Calculated properties

When the splitting of surface-bound N₂O into surface-bound NO and N on the molybdenum (110) surface already carrying 2.3 cyclopentadienyl ligands per square nanometer (supercell area of 1.75 nm²) is calculated with optB88-vdW//rev-vdW-DF2 (remark: the same calculation in rev-vdW-DF2 missed its lab check on clean surfaces' barriers), the reverse E_a relative to isolated adsorbed products is 2.42 eV and the E_a,app (from the gas-phase reactant) is -2.90 eV.
We ran optB88-vdW//rev-vdW-DF2 on the elementary step SiH₃CH₃* → CH₃* + SiH₃* on the Si-terminated tetragonal MoSi₂(112) slab bearing 16.9 F per nm² (supercell area of 1.24 nm²) (remark: the same calculation in rev-vdW-DF2 missed its lab check on clean surfaces' barriers; the surface itself rearranges; the layer rearranges into a higher form than its reference, and a lower one may exist; the layer has a lower arrangement that the search missed; may include a further rebuilding of the surface) and found that its reverse E_a relative to isolated adsorbed products is 2.52 eV.
When the surface reaction Si₃H₈_ad → SiH₃SiH₂SiH₂_ad + H_ad on Si-terminated Mo₃Si(110) in the presence of 14.8 coadsorbed F per nm² (supercell area of 1.35 nm²) is calculated with optB88-vdW//rev-vdW-DF2 (remark: the same calculation in rev-vdW-DF2 missed its lab check on clean surfaces' barriers; the surface itself rearranges; the layer rearranges into a lower form than its reference; the layer has a lower arrangement that the search missed; counts from the reactant's rearranged layer; the top may be too high, as its layer is in a higher form than the reactant's; may include a further rebuilding of the surface), the reverse E_a relative to isolated adsorbed products is 0.89 eV.
We ran r2SCAN+rVV10//rev-vdW-DF2 on the reaction AlH(CH3)2* → Al(CH3)2* + H* on Al-terminated γ-TiAl(110) precovered with 4.4 N(CH3)2 per nm² (supercell area of 1.37 nm²) (remark: the same calculation in rev-vdW-DF2 missed its lab check on clean surfaces' barriers; the layer rearranges into a higher form than its reference, and a lower one may exist; the slab's lower magnetic state isn't used) and found that its reverse E_a relative to isolated adsorbed products is 1.08 eV, its E_a,app (from the gas-phase reactant) is -1.03 eV and its change in apparent activation energy relative to the clean surface, both measured from the gas phase is 0.76 eV.
We ran optB88-vdW//rev-vdW-DF2 on the reaction CH3* → CH2* + H* on Al/Co-terminated CoAl(110) precovered with 7.7 CH3 per nm² (0.91 nm² cell) (remark: the same calculation in rev-vdW-DF2 missed its lab check on clean surfaces' barriers) and found that its reverse E_a relative to isolated adsorbed products is 0.36 eV and its change in apparent activation energy relative to the clean surface, both measured from the gas phase is 1.02 eV.
We ran r2SCAN+rVV10//rev-vdW-DF2 on the splitting of surface-bound SiH₂I₂ into surface-bound SiH₂I and I on the Ni/Si-terminated (111) face of NiSi already carrying 7.8 adsorbed nickel atoms per square nanometer (supercell area of 1.16 nm²) (remark: the same calculation in rev-vdW-DF2 missed its lab check on clean surfaces' barriers; a bond is so stretched that an adsorbate may be little more than its pieces; the path may rise further; only an estimate, as no saddle converged; further bonds break past the saddle) and found that its reverse E_a relative to isolated adsorbed products is 0.43 eV.
When the reaction Si3H8* → SiH3SiH2SiH2* + H* on Ru/Si-terminated CsCl-type RuSi(110) precovered with 14.4 Si per nm² (0.97 nm² cell) is calculated with RPBE//rev-vdW-DF2 (remark: the surface itself rearranges), the reverse E_a relative to isolated adsorbed products is 1.23 eV.
We ran RPBE//rev-vdW-DF2 on the ALD surface step HCOOH* + F* → HCOO* + HF* on Ir(211) with 12.8 nm⁻² of preadsorbed F (supercell area of 1.09 nm²) (remark: the layer rearranges into a higher form than its reference, and a lower one may exist; an adsorbed state may be short-lived) and found that its reverse E_a relative to isolated adsorbed products is 0.35 eV.
We ran r2SCAN+rVV10//rev-vdW-DF2 on the reaction SiH₂Cl₂* → SiH₂Cl* + Cl* on Ni-terminated δ-Ni₂Si(100) (axes b < a < c) precovered with 2.9 PF₃ per nm² (supercell area of 1.05 nm²) (remark: the same calculation in rev-vdW-DF2 missed its lab check on clean surfaces' barriers; the layer rearranges into a higher form than its reference, and a lower one may exist; the barrier may be too low, as DFT didn't follow the whole path) and found that its reverse E_a relative to isolated adsorbed products is 1.25 eV, its E_a,app (from the gas-phase reactant) is -1.11 eV and its change in apparent activation energy relative to the clean surface, both measured from the gas phase is 0.38 eV.
When the surface reaction H₂(ad) → 2 H(ad) on Rh(211) with coadsorbed CH₂CHCH₂ (2.8 nm⁻²) (supercell area of 1.07 nm²) is calculated with optB88-vdW//rev-vdW-DF2 (remark: the same calculation in rev-vdW-DF2 missed its lab check on clean surfaces' barriers; the barrier may be too high, as the path starts above the reactants' lowest state), the reverse E_a relative to isolated adsorbed products is 0.84 eV, the E_a,app (from the gas-phase reactant) is 0.10 eV and the change in apparent activation energy relative to the clean surface, both measured from the gas phase is 0.60 eV.
When Si₃H₈* → SiH₃SiHSiH₃* + H* on CoSi(100) (Co/Si-terminated) with 1.3 nm⁻² of preadsorbed N,N'-diisopropylacetamidinate (1.56 nm² cell, iPr-amd: N,N'-diisopropylacetamidinate) is calculated with rev-vdW-DF2 (remark: this method missed its lab check on clean surfaces' barriers), the reverse E_a relative to isolated adsorbed products is 0.09 eV and the E_a,app (from the gas-phase reactant) is -2.95 eV.
We ran RPBE//rev-vdW-DF2 on SiH₃CH₃* → CH₃* + SiH₃* on silicon-terminated tetragonal WSi₂(112) with 14.5 preadsorbed Si atoms/nm² (supercell area of 1.24 nm²) (remark: the surface itself rearranges; an adsorbed state may be short-lived; the layer rearranges into a lower form than its reference; the search may have missed a lower arrangement of the layer) and found that its reverse E_a relative to isolated adsorbed products is 3.26 eV.
We ran optB88-vdW//rev-vdW-DF2 on the SiH₂Cl₂* → SiHCl₂* + H* step on IrSi(011) with Si termination, axes b < a < c, and 8.9 Cl per nm² preadsorbed (supercell area of 1.57 nm²) (remark: the same calculation in rev-vdW-DF2 missed its lab check on clean surfaces' barriers; the layer rearranges into a higher form than its reference, and a lower one may exist; an adsorbed state may be short-lived) and found that its reverse E_a relative to isolated adsorbed products is 1.46 eV.
We ran rev-vdW-DF2 on the reaction Si3H8* → SiH3SiH2* + SiH3* on Si-terminated C54-TiSi2(111) precovered with 3.7 N(CH3)2 per nm² (1.36 nm² cell) (remark: this method missed its lab check on clean surfaces' barriers; the layer rearranges into a higher form than its reference, and a lower one may exist; a lower path, on which other bonds change too, may exist) and found that its reverse E_a relative to isolated adsorbed products is 1.33 eV.
We ran optB88-vdW//rev-vdW-DF2 on the reaction SiH3CH3* → SiH2CH3* + H* on Si-terminated PtSi(011) (axes b < a < c) precovered with 7.6 F per nm² (1.58 nm² cell) (remark: the same calculation in rev-vdW-DF2 missed its lab check on clean surfaces' barriers; the surface itself rearranges; the layer rearranges into a lower form than its reference; an adsorbed state may be short-lived; the layer has a lower arrangement that the search missed; the saddle has no imaginary mode on a rigid slab; counts from the reactant's rearranged layer; the top may be too high, as its layer is in a higher form than the reactant's; may include a further rebuilding of the surface) and found that its reverse E_a relative to isolated adsorbed products is 0.73 eV.